DFT results

Calculations on AuAlAsI [R3m] ((0001)-plane biaxial strain: +0.8%) with PET-MAD-S 1.6 (machine-learned potential) yield a mean atomic volume of 27.9 Å³ per atom.

With PET-OMAD-S (machine-learned potential), we obtain for HfTiTa2Si8 [Pm] (-2.4% biaxial strain in the (001) plane) a mean atomic volume of 14.4 Å³ per atom.

With PBE0, we obtain for wurtzite MgSe [P63mc] a calculated smallest direct gap of 4.309 eV. In the lab, MgSe (zinc blende, F-43m) shows a band gap of 4.05 eV (300 K).

Calculations on CaMg2Sb2 [P-3m1] ((10-10)-plane biaxial strain: -1.2%) with PBE0@PBE yield a calculated smallest direct gap of 2.522 eV.

With DFT (LDA), we obtain for Sr5As3H [P63/mcm] (remark: doubtful: it includes the strain energy of another functional's geometry) a ΔH_f of -1.13 eV/atom.

Calculations on VFeTiO5 [Cm] with DFT-PBEsol yield a ΔH_f of -2.29 eV/atom.

Calculations on ordered Hf0.5Zr0.5O2 [P-4m2] ((001)-plane biaxial strain: +0.5%) with GW (G0W0 from LDA) yield a calculated band gap of 6.01 eV.

With PET-MAD-S 1.6 (machine-learned potential), we obtain for Cu2NiO3 [P42/mmc] (+1.2% uniaxial strain along [110]) an E_strained − E_unstrained of 0.249 meV/atom and an applied uniaxial stress (σ > 0 for tension) of 0.615 GPa.

Calculations on scandium tantalate [P21/c] (biaxially strained by -3.6% in the (001) plane, cell otherwise fixed) with PET-OMat-S (machine-learned potential) yield an E_strained − E_unstrained of 41.88 meV/atom and an average in-plane stress (σ_xx + σ_yy)/2 (tensile > 0) of -16.53 GPa.

Calculations on a 2D form of ZrTiP2Cl2 with DFT-r2SCAN (remark: doubtful) yield an electron affinity χ of 4.84 eV.

With PBE+D3(BJ), we obtain for ordered Mg0.5Zn0.5Cl2 [C2/m] ((100)-plane biaxial strain: +0.8%) a lowest zone-center optical phonon frequency (negative if imaginary) of 88.51 cm^-1.

With PET-OMat-S (machine-learned potential), we obtain for RuIrNi2Si8 [P4/mmm] a ΔH_f of -0.39 eV/atom.

Calculations on CdHgZnTe3 [Imm2] ((001)-plane biaxial strain: +3%) with DFT-PBEsol (remark: doubtful: the gap is so narrow that the bands may be inverted) yield a direction-averaged hole mass m_h (harmonic mean) of 0.067 m_0.

With DFT-PBE, we obtain for ZrNiCu [P-62m] a ΔH_f of -0.33 eV/atom.

Calculations on CsCl-type thallous iodide with DFT-PBE yield a calculated smallest direct gap of 2.095 eV. In the lab, TlI (Cmcm) shows a band gap of 2.79 eV.

Calculations on TiSnS3Se [P3m1] with PET-OMat-S+D3(BJ) (machine-learned potential) yield a lowest zone-center optical phonon frequency (negative if imaginary) of -33.09 cm^-1.